Calculated properties

NiMn2O6 [P-31m]
functional: r2SCAN+U
wavelength (dip in reflectance): 620 nm
reflectance (dip in reflectance): 16 %

Sc2MgPd4Ga [P4/mmm]
functional: DFT (r2SCAN)
wavelength (dip in reflectance): 460 nm
reflectance (dip in reflectance): 34 %

Lu3Ni6Si2 [Im-3m]
functional: DFT (r2SCAN)
wavelength (dip in reflectance): 400 nm
reflectance (dip in reflectance): 42 %

SrIrPd2Ga4 [R-3m]
functional: DFT (r2SCAN)
wavelength (dip in reflectance): 410 nm
reflectance (dip in reflectance): 33 %

ZrAu3Al2 [P6_3/mmc]
functional: DFT (r2SCAN)
wavelength (dip in reflectance): 420 nm
reflectance (dip in reflectance): 44 %

YSc2Pd2 [P4/mbm]
functional: DFT (r2SCAN)
wavelength (dip in reflectance): 410 nm
reflectance (dip in reflectance): 35 %

Fe5Co3 [P4/mmm]
functional: DFT (r2SCAN)
wavelength (dip in reflectance): 520 nm
reflectance (dip in reflectance): 52 %

Mg3Ru3Ga2B [P-62m]
functional: DFT (r2SCAN)
wavelength (dip in reflectance): 440 nm
reflectance (dip in reflectance): 43 %